Relaxed structures from a DFT study of interstitial O at the C core of the basal 90° Shockley partial in SiC (P63mc)

They can include metastable forms and reference structures, such as a clean host or a free molecule. Learned potentials proposed many of the starting structures, and made any amorphous part.

The defect in the dipole's cell (C448OSi448, charge -1, net moment 0.9 μB), relaxed in r2SCAN:
897
Lattice="19.5527 -20.1928 -1.5565 17.7566 20.1928 1.5522 0 0 12.3107" pbc="T T T"
Si 8.974 -2.382 -0.166
C 8.893 -5.509 -0.055
C 17.577 -17.965 -0.022
Si 19.367 -17.339 -0.019
C 19.455 -15.446 -0.02
Si 15.942 -14.797 -0.017
Si 21.243 -14.82 -0.023
C 15.975 -12.905 -0.015
C 21.288 -12.916 -0.021
Si 14.21 -12.278 -0.013
Si 19.516 -12.286 -0.018
Si 24.855 -12.305 -0.027
C 14.207 -10.404 -0.011
C 19.522 -10.393 -0.015
C 24.867 -10.393 -0.019
Si 12.432 -9.795 -0.011
Si 17.745 -9.765 -0.012
Si 23.085 -9.752 -0.017
Si 28.433 -9.759 -0.019
C 12.415 -7.922 -0.014
C 17.722 -7.872 -0.009
C 23.077 -7.841 -0.012
C 28.442 -7.83 -0.011
Si 8.886 -7.357 -0.029
Si 14.173 -7.285 -0.008
Si 19.491 -7.239 -0.009
Si 24.858 -7.195 -0.011
Si 30.235 -7.205 -0.019
C 14.133 -5.408 -0.003
C 19.437 -5.349 -0.006
C 24.83 -5.283 -0.004
C 30.261 -5.289 -0.023
Si 10.647 -4.889 -0.01
Si 5.42 -4.794 -0.005
Si 15.876 -4.748 -0.002
Si 21.202 -4.704 -0.008
Si 32.082 -4.689 -0.013
Si 26.62 -4.617 0.029
C 10.654 -3.058 0.001
C 5.518 -2.884 0.019
C 15.775 -2.857 0.005
C 21.087 -2.809 -0.01
C 32.163 -2.785 -0.019
Si 13.989 -2.254 0.01
Si 3.801 -2.223 0.011
Si 19.267 -2.197 -0.002
Si 24.643 -2.114 0.012
Si 30.375 -2.108 -0.031
C 13.776 -0.367 0.034
C 4.034 -0.322 0.028
C 19.055 -0.312 0.001
C 36.011 -0.304 -0.012
C 26.564 -2.684 0.09
Si 11.972 0.224 0.083
Si 27.169 0.536 0.37
O 7.082 -0.08 0.792
Si 9.345 0.18 1.218
C 8.114 -3.049 1.401
Si 25.079 0.533 1.404
C 8.95 2.086 1.417
C 20.228 -17.977 1.521
Si 22.032 -17.357 1.521
C 22.118 -15.46 1.516
C 16.807 -15.432 1.52
Si 18.585 -14.808 1.518
Si 23.918 -14.845 1.508
C 13.329 -12.885 1.526
C 18.628 -12.91 1.52
C 23.957 -12.933 1.512
Si 16.861 -12.282 1.523
Si 22.181 -12.291 1.517
C 11.551 -10.414 1.529
C 16.862 -10.398 1.526
C 22.192 -10.389 1.522
C 27.54 -10.406 1.519
Si 9.775 -9.812 1.528
Si 15.087 -9.779 1.528
Si 20.41 -9.759 1.525
Si 25.761 -9.751 1.52
C 9.767 -7.948 1.518
C 15.065 -7.895 1.529
C 20.392 -7.859 1.529
C 25.762 -7.828 1.526
Si 11.533 -7.333 1.53
Si 16.825 -7.257 1.531
Si 22.168 -7.223 1.528
Si 27.549 -7.186 1.532
C 6.264 -5.455 1.53
C 11.515 -5.474 1.535
C 16.774 -5.371 1.535
C 22.119 -5.328 1.531
C 27.557 -5.267 1.545
Si 8.047 -4.89 1.475
Si 13.245 -4.79 1.536
Si 18.528 -4.725 1.534
Si 23.893 -4.673 1.533
Si 29.385 -4.656 1.531
C 2.898 -2.862 1.542
C 13.172 -2.9 1.548
C 18.413 -2.832 1.537
C 23.776 -2.78 1.536
C 29.454 -2.76 1.531
Si 11.399 -2.315 1.539
Si 16.61 -2.217 1.546
Si 21.939 -2.173 1.534
Si 33.118 -2.173 1.523
C 1.353 -0.313 1.54
C 21.691 -0.291 1.532
C 33.361 -0.283 1.496
Si 19.892 0.329 1.543
Si 35.16 0.338 1.516
Si 29.927 0.395 1.522
C 3.345 2.2 1.534
C 19.722 2.221 1.544
Si 10.736 2.748 1.518
Si 5.164 2.802 1.512
Si 16.148 2.82 1.549
Si 21.467 2.865 1.542
Si 31.858 2.892 1.539
C 5.245 4.703 1.522
C 10.682 4.656 1.53
C 16.064 4.711 1.544
C 21.395 4.75 1.547
C 31.923 4.778 1.539
Si 7.053 5.307 1.503
Si 12.463 5.312 1.539
Si 17.835 5.354 1.544
Si 28.428 5.454 1.547
C 7.08 7.232 1.522
C 12.443 7.225 1.54
C 17.797 7.25 1.544
C 23.118 7.282 1.55
C 28.427 7.319 1.543
Si 10.653 7.854 1.536
Si 16.011 7.869 1.544
Si 21.342 7.887 1.546
C 10.658 9.773 1.54
C 16.007 9.764 1.544
C 21.33 9.766 1.545
C 26.645 9.773 1.542
Si 14.229 10.402 1.543
Si 19.56 10.398 1.545
Si 24.869 10.382 1.544
C 24.867 12.25 1.541
C 14.253 12.308 1.545
C 19.576 12.291 1.546
Si 16.041 12.931 1.546
Si 21.352 12.905 1.546
C 16.099 14.824 1.548
C 21.399 14.792 1.548
Si 17.894 15.452 1.549
Si 16.258 17.997 1.549
Si 6.411 -2.426 1.616
Si 27.661 -2.092 1.606
C 11.136 -0.428 1.6
C 16.388 -0.331 1.563
Si 3.16 0.315 1.555
Si 14.563 0.282 1.589
C 14.376 2.176 1.554
C 30.082 2.287 1.555
C 24.909 2.386 1.552
Si 26.663 2.989 1.602
C 26.665 4.845 1.574
Si 23.147 5.403 1.552
Si 26.653 7.912 1.55
C 18.009 17.348 1.553
C 28.156 -0.24 1.735
C 6.936 -0.656 2.082
C 8.397 -0.609 2.659
Si 24.857 -12.306 3.049
C 8.889 -5.492 3.039
Si 8.87 -2.408 2.964
Si 24.683 -2.118 3.044
C 30.819 -0.251 3.011
C 24.408 -0.236 3.002
Si 32.563 0.361 3.046
C 6.068 2.132 3.038
Si 7.942 2.712 2.971
C 7.953 4.639 3.023
C 17.571 -17.964 3.057
Si 19.361 -17.338 3.056
C 19.451 -15.444 3.056
Si 15.952 -14.785 3.061
Si 21.239 -14.818 3.053
C 15.981 -12.898 3.063
C 21.286 -12.914 3.055
Si 14.213 -12.281 3.067
Si 19.514 -12.286 3.059
C 14.209 -10.407 3.068
C 19.522 -10.392 3.063
C 24.868 -10.393 3.058
Si 12.435 -9.8 3.068
Si 17.743 -9.766 3.066
Si 23.085 -9.752 3.061
Si 28.433 -9.758 3.061
C 12.42 -7.932 3.066
C 17.72 -7.873 3.069
C 23.077 -7.841 3.066
C 28.443 -7.829 3.071
Si 8.888 -7.35 3.056
Si 14.175 -7.287 3.068
Si 19.489 -7.24 3.068
Si 24.859 -7.196 3.066
Si 30.235 -7.205 3.073
C 14.136 -5.41 3.071
C 19.436 -5.35 3.072
C 24.832 -5.286 3.068
C 30.263 -5.29 3.082
Si 10.637 -4.853 3.065
Si 5.409 -4.841 3.089
Si 15.876 -4.747 3.075
Si 21.2 -4.706 3.07
Si 32.088 -4.697 3.072
Si 26.622 -4.619 3.074
C 5.491 -2.977 3.123
C 10.618 -2.974 3.081
C 15.773 -2.854 3.083
C 21.081 -2.814 3.072
C 32.182 -2.804 3.075
C 26.572 -2.687 3.077
Si 3.794 -2.251 3.086
Si 13.981 -2.25 3.093
Si 19.264 -2.198 3.076
Si 30.413 -2.112 3.067
C 3.997 -0.352 3.094
C 13.693 -0.369 3.147
C 19.044 -0.314 3.075
C 36.001 -0.302 3.066
Si 0.504 0.327 3.082
Si 17.244 0.311 3.089
Si 22.553 0.36 3.051
C 11.654 2.115 3.091
C 17.067 2.204 3.085
C 22.352 2.247 3.083
C 32.709 2.254 3.071
C 27.525 2.375 3.147
Si 13.445 2.778 3.093
Si 18.822 2.843 3.081
Si 24.07 2.929 3.102
Si 34.484 2.871 3.069
Si 29.277 2.995 3.09
C 13.373 4.679 3.081
C 18.739 4.73 3.082
C 24.03 4.8 3.102
C 29.301 4.848 3.081
Si 9.755 5.277 3.063
Si 15.153 5.333 3.083
Si 20.499 5.373 3.084
Si 25.784 5.442 3.108
Si 31.073 5.433 3.079
C 9.759 7.208 3.073
C 15.121 7.238 3.082
C 20.462 7.262 3.084
C 25.77 7.309 3.093
Si 7.979 7.864 3.065
Si 13.332 7.859 3.081
Si 18.682 7.878 3.083
Si 23.995 7.902 3.088
Si 29.314 7.914 3.083
C 13.332 9.766 3.082
C 18.673 9.765 3.083
C 23.984 9.768 3.084
Si 11.553 10.419 3.079
Si 16.899 10.399 3.083
Si 22.213 10.39 3.084
C 11.569 12.343 3.083
C 16.921 12.298 3.084
C 22.219 12.271 3.084
Si 18.702 12.92 3.085
Si 23.994 12.867 3.08
Si 13.367 12.951 3.082
C 18.758 14.81 3.087
C 13.413 14.85 3.083
Si 20.544 15.432 3.088
Si 15.223 15.467 3.085
C 15.329 17.364 3.085
Si 18.916 17.985 3.092
Si 11.806 0.212 3.192
Si 5.785 0.254 3.22
Si 27.877 0.562 3.442
Si 8.381 0.199 4.376
C 8.07 -3.028 4.532
Si 29.969 0.537 4.469
C 8.796 2.078 4.513
C 20.223 -17.975 4.592
Si 22.028 -17.351 4.59
C 22.116 -15.456 4.587
C 16.805 -15.434 4.599
Si 18.584 -14.808 4.597
Si 23.914 -14.839 4.578
C 13.326 -12.893 4.606
C 18.627 -12.91 4.599
C 23.956 -12.928 4.585
Si 16.861 -12.282 4.603
Si 22.18 -12.289 4.593
C 11.553 -10.416 4.607
C 16.862 -10.397 4.605
C 22.192 -10.388 4.599
C 27.539 -10.406 4.595
Si 9.776 -9.816 4.604
Si 15.087 -9.777 4.606
Si 20.41 -9.758 4.602
Si 25.761 -9.748 4.597
C 9.77 -7.954 4.594
C 15.064 -7.893 4.608
C 20.393 -7.856 4.606
C 25.761 -7.825 4.604
Si 11.534 -7.333 4.6
Si 16.825 -7.256 4.609
Si 22.17 -7.219 4.605
Si 27.545 -7.176 4.61
C 6.263 -5.479 4.615
C 11.517 -5.473 4.599
C 16.773 -5.371 4.613
C 22.126 -5.322 4.608
C 27.535 -5.243 4.623
Si 8.028 -4.884 4.578
Si 13.255 -4.804 4.614
Si 18.527 -4.725 4.612
Si 23.904 -4.666 4.606
Si 29.34 -4.605 4.607
C 2.89 -2.866 4.622
C 13.195 -2.923 4.627
C 18.413 -2.833 4.616
C 23.81 -2.764 4.599
C 29.338 -2.632 4.603
Si 11.43 -2.376 4.648
Si 6.388 -2.31 4.64
Si 16.613 -2.217 4.622
Si 21.95 -2.171 4.604
Si 33.127 -2.174 4.604
C 1.361 -0.316 4.627
C 16.404 -0.332 4.628
C 21.691 -0.292 4.581
C 33.359 -0.284 4.6
Si 14.592 0.285 4.646
Si 19.89 0.328 4.604
Si 35.156 0.34 4.608
Si 25.117 0.387 4.6
C 3.364 2.192 4.615
C 14.393 2.179 4.627
C 19.717 2.221 4.619
C 24.956 2.285 4.633
C 30.14 2.388 4.618
Si 10.68 2.684 4.604
Si 5.195 2.79 4.608
Si 16.157 2.823 4.624
Si 21.46 2.865 4.619
Si 31.892 2.934 4.613
C 10.653 4.62 4.611
C 5.254 4.694 4.6
C 16.069 4.713 4.621
C 21.392 4.751 4.622
C 26.663 4.832 4.649
C 31.941 4.807 4.615
Si 7.062 5.297 4.581
Si 12.449 5.295 4.617
Si 17.838 5.356 4.621
Si 23.14 5.415 4.629
Si 28.428 5.444 4.631
C 7.082 7.226 4.599
C 12.436 7.215 4.618
C 17.799 7.251 4.622
C 23.115 7.289 4.627
C 28.428 7.312 4.624
Si 10.652 7.855 4.613
Si 16.013 7.87 4.621
Si 21.339 7.889 4.624
Si 26.654 7.91 4.629
C 10.658 9.773 4.616
C 16.007 9.765 4.621
C 21.328 9.766 4.622
C 26.646 9.77 4.62
Si 14.229 10.404 4.62
Si 19.557 10.395 4.623
Si 24.871 10.38 4.622
C 24.87 12.25 4.619
C 14.252 12.311 4.621
C 19.571 12.284 4.624
Si 16.041 12.931 4.623
Si 21.345 12.893 4.624
C 16.097 14.824 4.624
C 21.387 14.771 4.626
Si 17.893 15.453 4.626
C 18.006 17.35 4.628
Si 16.254 17.997 4.625
Si 27.381 -2.064 4.672
C 6.611 -0.408 4.737
Si 3.179 0.301 4.651
Si 26.669 2.971 4.675
C 26.892 -0.233 4.798
C 11.028 -0.547 4.859
C 9.501 -0.564 5.584
Si 8.984 -2.395 6.004
C 17.574 -17.965 6.132
Si 19.362 -17.338 6.132
C 19.453 -15.445 6.133
Si 15.942 -14.797 6.139
Si 21.239 -14.817 6.128
C 15.975 -12.906 6.14
C 21.286 -12.913 6.132
Si 14.211 -12.279 6.143
Si 19.515 -12.285 6.137
Si 24.854 -12.3 6.125
C 14.208 -10.405 6.144
C 19.522 -10.392 6.141
C 24.866 -10.389 6.134
Si 12.433 -9.797 6.146
Si 17.744 -9.765 6.143
Si 28.433 -9.758 6.136
Si 23.084 -9.75 6.138
C 12.416 -7.924 6.146
C 17.721 -7.872 6.147
C 23.076 -7.839 6.144
C 28.442 -7.829 6.144
Si 8.887 -7.363 6.132
Si 14.174 -7.287 6.149
Si 19.49 -7.239 6.146
Si 24.858 -7.195 6.144
Si 30.235 -7.205 6.136
C 8.896 -5.516 6.111
C 19.437 -5.349 6.149
C 30.261 -5.289 6.133
Si 5.41 -4.819 6.146
Si 21.202 -4.704 6.147
Si 32.082 -4.69 6.142
C 21.087 -2.809 6.145
C 32.163 -2.785 6.136
Si 30.375 -2.108 6.124
C 24.232 -0.26 6.104
C 36.006 -0.304 6.139
C 30.64 -0.218 6.076
Si 22.488 0.351 6.131
Si 32.496 0.371 6.12
C 11.687 2.119 6.148
C 32.696 2.255 6.15
Si 7.948 2.727 6.091
Si 34.478 2.867 6.149
C 7.955 4.65 6.122
Si 9.757 5.284 6.143
Si 7.979 7.867 6.142
C 14.135 -5.41 6.156
C 24.83 -5.283 6.151
Si 10.651 -4.897 6.15
Si 15.878 -4.749 6.155
Si 26.62 -4.617 6.184
C 10.662 -3.067 6.166
C 5.488 -2.935 6.154
C 15.78 -2.858 6.163
C 26.565 -2.684 6.245
Si 13.996 -2.256 6.17
Si 3.789 -2.237 6.165
Si 19.267 -2.197 6.153
Si 24.643 -2.114 6.167
C 13.789 -0.368 6.192
C 4.048 -0.344 6.213
C 19.054 -0.312 6.155
Si 11.995 0.225 6.241
Si 0.49 0.328 6.15
Si 17.24 0.31 6.17
C 6.092 2.149 6.163
C 17.065 2.203 6.166
C 22.343 2.247 6.153
C 27.514 2.352 6.226
Si 13.462 2.793 6.157
Si 18.822 2.84 6.161
Si 24.064 2.933 6.155
Si 29.27 2.944 6.173
C 13.38 4.687 6.157
C 18.739 4.729 6.161
C 24.027 4.802 6.16
C 29.294 4.817 6.167
Si 15.157 5.337 6.158
Si 20.499 5.372 6.162
Si 25.784 5.439 6.182
Si 31.066 5.42 6.157
C 9.76 7.213 6.15
C 15.124 7.24 6.159
C 20.463 7.261 6.163
C 25.77 7.307 6.169
Si 13.334 7.859 6.156
Si 18.682 7.877 6.162
Si 23.995 7.9 6.166
Si 29.314 7.915 6.161
C 13.334 9.765 6.157
C 18.672 9.764 6.162
C 23.985 9.767 6.162
Si 11.555 10.415 6.157
Si 16.898 10.398 6.161
Si 22.212 10.387 6.162
C 11.575 12.332 6.161
C 16.919 12.297 6.162
C 22.218 12.265 6.162
Si 13.369 12.948 6.162
Si 18.7 12.918 6.163
Si 23.995 12.854 6.163
C 13.418 14.847 6.165
C 18.754 14.808 6.164
Si 20.539 15.429 6.167
Si 15.225 15.466 6.164
C 15.334 17.363 6.164
Si 18.912 17.982 6.17
Si 5.931 0.25 6.283
Si 27.169 0.536 6.525
Si 9.424 0.203 7.378
C 8.071 -3.038 7.538
Si 8.031 -4.884 7.627
C 33.358 -0.284 7.65
Si 25.078 0.533 7.56
C 8.965 2.098 7.57
C 20.22 -17.976 7.672
Si 22.02 -17.349 7.664
C 22.114 -15.453 7.666
C 16.808 -15.432 7.676
Si 18.585 -14.808 7.673
Si 23.909 -14.825 7.652
C 13.329 -12.885 7.682
C 18.628 -12.91 7.676
C 23.953 -12.919 7.662
Si 16.861 -12.283 7.678
Si 22.178 -12.286 7.671
C 11.551 -10.415 7.686
C 16.862 -10.398 7.681
C 22.19 -10.385 7.677
C 27.54 -10.404 7.674
Si 9.775 -9.813 7.685
Si 15.087 -9.779 7.684
Si 20.408 -9.757 7.68
Si 25.76 -9.749 7.675
C 9.768 -7.948 7.678
C 15.066 -7.896 7.686
C 20.391 -7.858 7.684
C 25.762 -7.828 7.682
Si 11.533 -7.331 7.69
Si 16.826 -7.257 7.687
Si 22.167 -7.222 7.683
Si 27.549 -7.186 7.687
C 6.258 -5.461 7.683
C 11.514 -5.471 7.697
C 16.775 -5.371 7.692
C 22.119 -5.327 7.686
C 27.557 -5.267 7.7
Si 13.246 -4.79 7.694
Si 18.529 -4.725 7.69
Si 23.893 -4.673 7.688
Si 29.385 -4.656 7.686
C 2.883 -2.871 7.693
C 13.174 -2.9 7.708
C 18.416 -2.832 7.693
C 23.776 -2.78 7.691
C 29.454 -2.76 7.686
Si 6.374 -2.356 7.686
Si 11.404 -2.313 7.698
Si 16.614 -2.217 7.703
Si 21.939 -2.173 7.689
Si 33.117 -2.173 7.679
C 1.328 -0.314 7.689
C 16.393 -0.331 7.719
C 21.691 -0.291 7.687
Si 3.127 0.313 7.695
Si 14.572 0.284 7.747
Si 19.892 0.329 7.698
Si 35.156 0.338 7.669
Si 29.927 0.395 7.677
C 3.34 2.204 7.683
C 14.38 2.177 7.71
C 19.722 2.221 7.7
C 30.083 2.287 7.711
C 24.909 2.385 7.707
Si 5.165 2.819 7.665
Si 10.748 2.758 7.675
Si 16.15 2.821 7.705
Si 21.467 2.865 7.697
Si 31.859 2.891 7.694
C 5.241 4.717 7.67
C 10.686 4.662 7.686
C 16.066 4.712 7.7
C 21.395 4.749 7.702
C 26.665 4.844 7.729
C 31.923 4.778 7.695
Si 7.051 5.317 7.655
Si 12.467 5.316 7.695
Si 17.836 5.355 7.7
Si 23.147 5.402 7.708
Si 28.428 5.453 7.703
C 7.079 7.238 7.676
C 12.444 7.227 7.696
C 17.798 7.25 7.7
C 23.119 7.281 7.705
C 28.428 7.318 7.699
Si 10.655 7.855 7.691
Si 16.012 7.869 7.699
Si 21.342 7.886 7.702
Si 26.653 7.911 7.706
C 10.658 9.774 7.695
C 16.007 9.764 7.7
C 21.329 9.763 7.701
C 26.646 9.771 7.699
Si 14.229 10.402 7.698
Si 19.558 10.395 7.7
Si 24.87 10.377 7.702
C 24.869 12.242 7.7
C 14.252 12.308 7.701
C 19.572 12.285 7.701
Si 16.04 12.929 7.701
Si 21.348 12.896 7.701
C 16.096 14.822 7.703
C 21.389 14.777 7.702
Si 17.891 15.45 7.703
C 18.002 17.345 7.705
Si 16.254 17.996 7.702
Si 27.661 -2.092 7.761
C 11.172 -0.423 7.77
Si 26.663 2.989 7.757
C 6.757 -0.52 7.867
C 28.156 -0.24 7.891
C 8.281 -0.529 8.618
Si 8.809 -2.356 9.074
Si 7.929 2.728 9.115
C 17.571 -17.965 9.213
Si 19.361 -17.339 9.212
C 19.452 -15.445 9.212
Si 15.952 -14.785 9.216
Si 21.239 -14.817 9.208
C 15.981 -12.898 9.219
C 21.287 -12.913 9.211
Si 14.213 -12.281 9.222
Si 19.515 -12.286 9.215
Si 24.855 -12.304 9.204
C 14.209 -10.407 9.223
C 19.522 -10.392 9.219
C 24.867 -10.392 9.214
Si 12.435 -9.8 9.224
Si 17.744 -9.766 9.221
Si 23.084 -9.751 9.216
Si 28.432 -9.758 9.217
C 12.421 -7.931 9.222
C 17.721 -7.873 9.225
C 23.076 -7.84 9.221
C 28.442 -7.829 9.227
Si 8.885 -7.342 9.211
Si 14.176 -7.286 9.224
Si 19.49 -7.24 9.224
Si 24.859 -7.196 9.221
Si 30.235 -7.205 9.229
C 8.88 -5.481 9.191
C 14.137 -5.409 9.227
C 19.436 -5.35 9.228
C 24.832 -5.286 9.223
C 30.263 -5.29 9.237
Si 5.409 -4.814 9.227
Si 10.621 -4.834 9.216
Si 15.877 -4.747 9.231
Si 21.201 -4.706 9.226
Si 32.088 -4.697 9.228
Si 26.623 -4.619 9.229
C 5.491 -2.937 9.234
C 10.576 -2.941 9.224
C 15.774 -2.854 9.239
C 21.081 -2.814 9.228
C 32.183 -2.804 9.231
C 26.572 -2.687 9.233
Si 3.78 -2.24 9.226
Si 19.265 -2.198 9.233
Si 24.684 -2.118 9.2
Si 30.413 -2.112 9.223
C 3.948 -0.341 9.227
C 19.045 -0.314 9.232
C 30.82 -0.251 9.167
C 35.992 -0.302 9.221
C 24.408 -0.236 9.157
Si 0.488 0.328 9.231
Si 5.736 0.264 9.195
Si 17.246 0.311 9.247
Si 22.553 0.36 9.206
Si 32.563 0.361 9.202
C 11.659 2.12 9.248
C 6.048 2.156 9.179
C 17.067 2.205 9.241
C 22.352 2.247 9.238
C 32.709 2.254 9.227
Si 13.448 2.782 9.25
Si 18.822 2.843 9.237
Si 34.485 2.871 9.224
Si 29.278 2.995 9.246
C 7.949 4.65 9.174
C 13.375 4.681 9.237
C 18.739 4.731 9.238
C 29.301 4.848 9.237
Si 9.754 5.281 9.218
Si 15.154 5.335 9.239
Si 20.499 5.373 9.24
Si 31.074 5.432 9.234
C 9.759 7.211 9.228
C 15.122 7.238 9.238
C 20.463 7.262 9.241
C 25.77 7.308 9.249
Si 7.979 7.868 9.22
Si 13.332 7.86 9.237
Si 18.683 7.878 9.239
Si 23.995 7.901 9.245
Si 29.314 7.914 9.239
C 13.332 9.767 9.238
C 18.672 9.765 9.239
C 23.984 9.767 9.241
Si 11.553 10.42 9.235
Si 16.898 10.399 9.239
Si 22.212 10.389 9.24
C 11.569 12.343 9.238
C 16.919 12.297 9.24
C 22.218 12.269 9.24
Si 18.7 12.918 9.24
Si 23.992 12.865 9.237
Si 13.367 12.951 9.238
C 13.413 14.85 9.239
C 18.753 14.807 9.242
Si 20.537 15.428 9.241
Si 15.222 15.467 9.241
C 15.328 17.364 9.24
Si 18.906 17.983 9.243
Si 13.984 -2.248 9.251
C 13.705 -0.366 9.305
C 27.525 2.375 9.303
Si 24.07 2.928 9.257
C 24.03 4.8 9.257
Si 25.783 5.441 9.263
Si 11.826 0.219 9.36
Si 27.877 0.562 9.598
Si 8.319 0.214 10.433
Si 29.97 0.537 10.625
C 20.225 -17.975 10.75
Si 22.027 -17.351 10.747
C 22.118 -15.456 10.745
Si 23.915 -14.838 10.737
C 23.956 -12.929 10.744
Si 22.18 -12.29 10.75
C 9.769 -7.95 10.747
C 11.51 -5.462 10.747
Si 8.02 -4.859 10.724
C 8.05 -2.992 10.668
C 6.537 -0.379 10.683
C 21.692 -0.292 10.737
C 8.778 2.082 10.65
Si 5.164 2.843 10.72
C 5.242 4.728 10.738
Si 7.058 5.305 10.732
C 16.806 -15.434 10.755
Si 18.586 -14.809 10.754
C 13.326 -12.892 10.761
C 18.628 -12.911 10.755
Si 16.861 -12.282 10.758
C 11.552 -10.415 10.762
C 16.862 -10.397 10.761
C 22.192 -10.388 10.755
C 27.539 -10.406 10.752
Si 9.776 -9.813 10.758
Si 15.087 -9.777 10.761
Si 20.41 -9.758 10.758
Si 25.761 -9.75 10.754
C 15.065 -7.893 10.764
C 20.393 -7.857 10.762
C 25.761 -7.826 10.76
Si 11.531 -7.326 10.752
Si 16.826 -7.256 10.764
Si 22.17 -7.22 10.761
Si 27.545 -7.177 10.766
C 6.257 -5.453 10.764
C 16.774 -5.371 10.769
C 22.126 -5.322 10.764
C 27.535 -5.243 10.779
Si 13.25 -4.8 10.766
Si 18.528 -4.725 10.768
Si 23.904 -4.667 10.761
Si 29.34 -4.605 10.763
C 2.9 -2.858 10.778
C 13.183 -2.92 10.776
C 18.413 -2.833 10.772
C 23.81 -2.764 10.754
C 29.338 -2.632 10.759
Si 11.415 -2.364 10.792
Si 6.368 -2.271 10.759
Si 16.613 -2.217 10.778
Si 21.951 -2.171 10.759
Si 33.128 -2.174 10.761
Si 27.381 -2.064 10.828
C 1.345 -0.313 10.777
C 16.405 -0.331 10.786
C 33.359 -0.284 10.758
Si 3.145 0.317 10.776
Si 14.594 0.286 10.806
Si 19.89 0.328 10.76
Si 35.157 0.34 10.766
Si 25.117 0.387 10.756
C 3.346 2.206 10.757
C 14.394 2.18 10.784
C 19.718 2.221 10.775
C 24.956 2.285 10.788
C 30.14 2.388 10.774
Si 10.672 2.682 10.756
Si 16.157 2.824 10.78
Si 21.46 2.865 10.774
Si 31.893 2.934 10.769
Si 26.669 2.971 10.83
C 10.649 4.619 10.764
C 16.07 4.714 10.777
C 21.392 4.751 10.778
C 26.663 4.832 10.805
C 31.942 4.807 10.771
Si 12.447 5.294 10.772
Si 17.838 5.356 10.777
Si 23.14 5.415 10.784
Si 28.428 5.443 10.786
C 7.082 7.23 10.754
C 12.435 7.215 10.773
C 17.799 7.252 10.778
C 23.114 7.289 10.783
C 28.427 7.312 10.779
Si 10.652 7.855 10.768
Si 16.013 7.87 10.777
Si 21.339 7.89 10.78
Si 26.653 7.91 10.784
C 10.657 9.774 10.772
C 16.007 9.765 10.777
C 21.328 9.767 10.779
C 26.644 9.771 10.776
Si 14.229 10.404 10.776
Si 19.557 10.397 10.778
Si 24.87 10.383 10.778
C 14.252 12.311 10.777
C 19.572 12.287 10.779
C 24.868 12.255 10.777
Si 16.041 12.931 10.778
Si 21.347 12.899 10.779
C 16.097 14.824 10.78
C 21.389 14.78 10.78
Si 17.893 15.453 10.781
C 18.004 17.35 10.785
Si 16.252 17.997 10.781
C 11.016 -0.537 10.996
C 26.892 -0.233 10.953
C 9.474 -0.552 11.666
Si 5.807 0.37 12.138
C 30.641 -0.218 12.232
Si 7.929 2.723 12.233
C 24.232 -0.26 12.26
Si 0.497 0.329 12.313
Si 17.239 0.311 12.327
Si 22.488 0.351 12.286
Si 32.497 0.372 12.276
C 11.678 2.118 12.302
C 6.037 2.216 12.255
C 17.065 2.204 12.322
C 22.343 2.247 12.309
C 32.697 2.255 12.306
Si 13.455 2.791 12.312
Si 18.822 2.84 12.317
Si 24.064 2.933 12.311
Si 29.27 2.945 12.329
Si 34.48 2.867 12.306
C 7.951 4.647 12.273
C 13.377 4.686 12.312
C 18.739 4.729 12.317
C 24.027 4.802 12.316
C 29.294 4.818 12.323
Si 9.753 5.282 12.298
Si 15.156 5.337 12.313
Si 20.499 5.372 12.318
Si 25.783 5.44 12.337
Si 31.066 5.421 12.312
C 9.759 7.211 12.305
C 15.123 7.239 12.314
C 20.463 7.262 12.318
C 25.77 7.307 12.325
Si 7.978 7.866 12.298
Si 13.332 7.858 12.311
Si 18.683 7.878 12.317
Si 23.995 7.902 12.321
Si 29.314 7.915 12.316
C 13.333 9.764 12.313
C 18.673 9.766 12.317
C 23.984 9.769 12.317
Si 11.555 10.414 12.312
Si 16.899 10.4 12.316
Si 22.212 10.391 12.317
C 11.575 12.332 12.316
C 16.92 12.298 12.317
C 22.219 12.272 12.317
Si 13.369 12.949 12.318
Si 18.702 12.921 12.318
Si 23.992 12.871 12.317
C 13.419 14.847 12.321
C 18.757 14.812 12.32
Si 20.543 15.436 12.321
Si 15.226 15.467 12.32
C 15.336 17.363 12.322
Si 18.914 17.984 12.326
C 27.514 2.353 12.382
